## Co4 Ga3 Mn1 in R-3m, No. 166
HISS results
density of states within about 0.2 eV of the Fermi energy: 0.315 states/eV per atom
spin polarization ratio near the Fermi energy: -44.93 %
maximum local spin moment: 4.205 μB

## Al4 Ni1 Ti1 in Amm2, No. 38
HSE06 hybrid DFT results
density of states within about 0.2 eV of the Fermi energy: 0.396 states/eV per atom

## Co3 Ge1 in Pm-3m, No. 221
DFT (PBEsol) results
density of states within about 0.2 eV of the Fermi energy: 1.682 states/eV per atom
mean carrier speed at the Fermi energy: 1.445 10⁵ m/s
spin polarization ratio near the Fermi energy: -53.46 %
maximum local spin moment: 0.921 μB

## Ge2 Hg1 Ni1 Y1 in I-4m2, No. 119, ε_biax = +1.5% in the (001) plane
r2SCAN+rVV10 results
density of states within about 0.2 eV of the Fermi energy: 0.253 states/eV per atom
strain energy per atom: 3.559 meV per atom
average in-plane stress (tensile positive): 1.913 GPa